Simulation summary

| Formula | Space group | Case | Functional | Remark | Result |
|---|---|---|---|---|---|
| LuAgSi | P-62m, no. 189 | cell and coordinates from the r²SCAN meta-GGA | HSE06 + Boltzmann transport with a constant relaxation time | the same calculation in r2SCAN missed its lab check on Hall coefficients for a constant mean free path; so anisotropic that a polycrystal's value can lie far from the mean | ordinary Hall coefficient for B ∥ a and ωcτ ≪ 1 at 295 K (RH < 0 for electrons) -60.2 ×10⁻¹⁰ m³/C; low-field ordinary RH (295 K, H ∥ c) 85.8 ×10⁻¹⁰ m³/C; 295 K ordinary Hall coeff. (low field, avg. over directions, − for electrons, + for holes) -11.5 ×10⁻¹⁰ m³/C |
| K4P3 | Cmcm, no. 63 | r2SCAN-optimized geometry with lattice parameters a < b < c | HSE06 + Boltzmann transport with a constant mean free path | the same calculation in r2SCAN missed its lab check; without dispersion, so weakly bound layers or chains may lie too far apart; a component's sign depends on the scattering that is assumed; so anisotropic that a polycrystal's value can lie far from the mean; numerically unsure, as it hardly conducts in one direction | ordinary Hall coefficient for B ∥ a and ωcτ ≪ 1 at 295 K (RH < 0 for electrons) 134 ×10⁻¹⁰ m³/C; ordinary Hall coefficient for B ∥ b and ωcτ ≪ 1 at 295 K (RH < 0 for electrons) -0.832 ×10⁻¹⁰ m³/C; low-field ordinary RH (295 K, H ∥ c) -4.14 ×10⁻¹⁰ m³/C; 295 K ordinary Hall coeff. (low field, avg. over directions, − for electrons, + for holes) 43.2 ×10⁻¹⁰ m³/C |
| hexagonal ZrP | P63/mmc | r2SCAN structure | r2SCAN+SOC + Boltzmann transport with a constant relaxation time | the same calculation in r2SCAN missed its lab check on Hall coefficients for a constant mean free path | ordinary Hall coefficient for B ∥ a and ωcτ ≪ 1 at 295 K (RH < 0 for electrons) -17.0 ×10⁻¹⁰ m³/C; low-field ordinary RH (295 K, H ∥ c) -5.12 ×10⁻¹⁰ m³/C; 295 K ordinary Hall coeff. (low field, avg. over directions, − for electrons, + for holes) -13.1 ×10⁻¹⁰ m³/C |
| MnP-type WP | Pnma | r2SCAN structure, axes b < a < c | r2SCAN + Boltzmann transport with a constant relaxation time | this method missed its lab check on Hall coefficients for a constant mean free path; so anisotropic that a polycrystal's value can lie far from the mean | ordinary Hall coefficient for B ∥ a and ωcτ ≪ 1 at 295 K (RH < 0 for electrons) -0.816 ×10⁻¹⁰ m³/C; ordinary Hall coefficient for B ∥ b and ωcτ ≪ 1 at 295 K (RH < 0 for electrons) -5.35 ×10⁻¹⁰ m³/C; low-field ordinary RH (295 K, H ∥ c) 2.78 ×10⁻¹⁰ m³/C; 295 K ordinary Hall coeff. (low field, avg. over directions, − for electrons, + for holes) -1.13 ×10⁻¹⁰ m³/C |
| YRh3Si2 | P6/mmm | r2SCAN structure | HSE06 + Boltzmann transport with a constant relaxation time | the same calculation in r2SCAN missed its lab check on Hall coefficients for a constant mean free path; so anisotropic that a polycrystal's value can lie far from the mean | ordinary Hall coefficient for B ∥ a and ωcτ ≪ 1 at 295 K (RH < 0 for electrons) 2.34 ×10⁻¹⁰ m³/C; low-field ordinary RH (295 K, H ∥ c) -7.62 ×10⁻¹⁰ m³/C; 295 K ordinary Hall coeff. (low field, avg. over directions, − for electrons, + for holes) -0.978 ×10⁻¹⁰ m³/C |
| Rh5Ga2As | Pbam, no. 55 | r2SCAN-relaxed structure, c < a < b | r2SCAN + Boltzmann transport with a constant relaxation time | this method missed its lab check on Hall coefficients for a constant mean free path | ordinary Hall coefficient for B ∥ a and ωcτ ≪ 1 at 295 K (RH < 0 for electrons) 1.61 ×10⁻¹⁰ m³/C; ordinary Hall coefficient for B ∥ b and ωcτ ≪ 1 at 295 K (RH < 0 for electrons) 2.62 ×10⁻¹⁰ m³/C; low-field ordinary RH (295 K, H ∥ c) 1.76 ×10⁻¹⁰ m³/C; 295 K ordinary Hall coeff. (low field, avg. over directions, − for electrons, + for holes) 2.00 ×10⁻¹⁰ m³/C |
| SrPb | Cmcm | r2SCAN structure, axes c < a < b | PBEsol + Boltzmann transport with a constant relaxation time | the same calculation in r2SCAN missed its lab check on Hall coefficients for a constant mean free path; a component's sign depends on the scattering that is assumed; so anisotropic that a polycrystal's value can lie far from the mean | ordinary Hall coefficient for B ∥ a and ωcτ ≪ 1 at 295 K (RH < 0 for electrons) -14.6 ×10⁻¹⁰ m³/C; ordinary Hall coefficient for B ∥ b and ωcτ ≪ 1 at 295 K (RH < 0 for electrons) 9.10 ×10⁻¹⁰ m³/C; low-field ordinary RH (295 K, H ∥ c) -1.00 ×10⁻¹⁰ m³/C; 295 K ordinary Hall coeff. (low field, avg. over directions, − for electrons, + for holes) -2.18 ×10⁻¹⁰ m³/C |
| L10 PdZn | P4/mmm, no. 123 | cell and coordinates from the r²SCAN meta-GGA | HSE06 + Boltzmann transport with a constant mean free path | the same calculation in r2SCAN missed its lab check; the mean Hall coefficient's sign depends on the scattering that is assumed; so anisotropic that a polycrystal's value can lie far from the mean | ordinary Hall coefficient for B ∥ a and ωcτ ≪ 1 at 295 K (RH < 0 for electrons) -0.400 ×10⁻¹⁰ m³/C; low-field ordinary RH (295 K, H ∥ c) 1.01 ×10⁻¹⁰ m³/C; 295 K ordinary Hall coeff. (low field, avg. over directions, − for electrons, + for holes) 0.071 ×10⁻¹⁰ m³/C |
| SrHg2In2 | I4/mmm, no. 139 | cell and coordinates from the r²SCAN meta-GGA | LAK + Boltzmann transport with a constant relaxation time | the same calculation in r2SCAN missed its lab check on Hall coefficients for a constant mean free path; a component's sign depends on the scattering that is assumed | ordinary Hall coefficient for B ∥ a and ωcτ ≪ 1 at 295 K (RH < 0 for electrons) 2.85 ×10⁻¹⁰ m³/C; low-field ordinary RH (295 K, H ∥ c) -1.16 ×10⁻¹⁰ m³/C; 295 K ordinary Hall coeff. (low field, avg. over directions, − for electrons, + for holes) 1.51 ×10⁻¹⁰ m³/C |
| ZrGa2 | Cmmm, no. 65 | crystal structure from r2SCAN, cell edges a, c, b in order of increasing length | r2SCAN+SOC + Boltzmann transport with a constant relaxation time | the same calculation in r2SCAN missed its lab check on Hall coefficients for a constant mean free path; a component's sign depends on the scattering that is assumed | ordinary Hall coefficient for B ∥ a and ωcτ ≪ 1 at 295 K (RH < 0 for electrons) -3.57 ×10⁻¹⁰ m³/C; ordinary Hall coefficient for B ∥ b and ωcτ ≪ 1 at 295 K (RH < 0 for electrons) 2.54 ×10⁻¹⁰ m³/C; low-field ordinary RH (295 K, H ∥ c) 2.70 ×10⁻¹⁰ m³/C; 295 K ordinary Hall coeff. (low field, avg. over directions, − for electrons, + for holes) 0.557 ×10⁻¹⁰ m³/C |
| YPd2In | Fm-3m, no. 225 | cell and coordinates from the r²SCAN meta-GGA | r2SCAN + Boltzmann transport with a constant mean free path | this method missed its lab check; the lattice has imaginary phonons at 295 K in one or more functionals; the mean Hall coefficient's sign depends on the scattering that is assumed | ordinary Hall coefficient R0 in the weak-field limit at 295 K (negative for electron-like carriers) 0.930 ×10⁻¹⁰ m³/C |
| Ti2Ag | I4/mmm, no. 139 | cell and coordinates from the r²SCAN meta-GGA | PBEsol + Boltzmann transport with a constant mean free path | the same calculation in r2SCAN missed its lab check | ordinary Hall coefficient for B ∥ a and ωcτ ≪ 1 at 295 K (RH < 0 for electrons) 0.892 ×10⁻¹⁰ m³/C; low-field ordinary RH (295 K, H ∥ c) 1.31 ×10⁻¹⁰ m³/C; 295 K ordinary Hall coeff. (low field, avg. over directions, − for electrons, + for holes) 1.03 ×10⁻¹⁰ m³/C |
| cubic BaNbO3 | - | cell and coordinates from the r²SCAN meta-GGA | HSE06 + Boltzmann transport with a constant relaxation time | the same calculation in r2SCAN missed its lab check on Hall coefficients for a constant mean free path | ordinary Hall coefficient R0 in the weak-field limit at 295 K (negative for electron-like carriers) -3.19 ×10⁻¹⁰ m³/C |
| Y2AlGe3 | Pnma, no. 62 | crystal structure from r2SCAN, cell edges b, a, c in order of increasing length | HSE06 + Boltzmann transport with a constant mean free path | the same calculation in r2SCAN missed its lab check; a component's sign depends on the scattering that is assumed; so anisotropic that a polycrystal's value can lie far from the mean | ordinary Hall coefficient for B ∥ a and ωcτ ≪ 1 at 295 K (RH < 0 for electrons) -5.56 ×10⁻¹⁰ m³/C; ordinary Hall coefficient for B ∥ b and ωcτ ≪ 1 at 295 K (RH < 0 for electrons) -0.036 ×10⁻¹⁰ m³/C; low-field ordinary RH (295 K, H ∥ c) 6.72 ×10⁻¹⁰ m³/C; 295 K ordinary Hall coeff. (low field, avg. over directions, − for electrons, + for holes) 0.374 ×10⁻¹⁰ m³/C |
| MgOs3B4 | Cmcm | r2SCAN structure, axes a < c < b | r2SCAN + Boltzmann transport with a constant mean free path | this method missed its lab check; the bands' parts of the mean Hall coefficient nearly cancel, so unequal scattering could change even its sign; so anisotropic that a polycrystal's value can lie far from the mean | ordinary Hall coefficient for B ∥ a and ωcτ ≪ 1 at 295 K (RH < 0 for electrons) -3.00 ×10⁻¹⁰ m³/C; ordinary Hall coefficient for B ∥ b and ωcτ ≪ 1 at 295 K (RH < 0 for electrons) 2.08 ×10⁻¹⁰ m³/C; low-field ordinary RH (295 K, H ∥ c) -0.377 ×10⁻¹⁰ m³/C; 295 K ordinary Hall coeff. (low field, avg. over directions, − for electrons, + for holes) -0.433 ×10⁻¹⁰ m³/C |
| RhZn13 | C2/m, no. 12 | r2SCAN-relaxed structure, c < b < a | r2SCAN+SOC + Boltzmann transport with a constant mean free path | the same calculation in r2SCAN missed its lab check; a component's sign depends on the scattering that is assumed | 295 K ordinary Hall coeff. (low field, avg. over directions, − for electrons, + for holes) 1.02 ×10⁻¹⁰ m³/C |